DFT results

| formula | symmetry | case | functional | result |
|---|---|---|---|---|
| NbSeSH | R3m | -1.5% uniaxial strain along [11-20] | r2SCAN+D3(BJ) | volume 15.7 Å³ per atom |
| InNTi<sub>2</sub> MAX phase | - | under uniaxial strain of -2.4% in the [1-100] direction | r²SCAN | density of states within about 0.2 eV of the Fermi level 0.483 states/eV per atom; energy relative to the unstrained cell 6.400 meV/atom; uniaxial stress, positive in tension -6.190 GPa |
| cubic LaO<sub>3</sub>Ti | - | at 4 gigapascals | PBEsol+DMFT | largest lasting moment of a d shell in the paramagnet 0.193 μB; largest instantaneous moment of a d shell 1.317 μB; mass enhancement of the quasiparticles 1.322 |
| PbH3BrClF | No. 62 | - | vdW-DF-cx | calculated smallest direct gap 2.556 eV |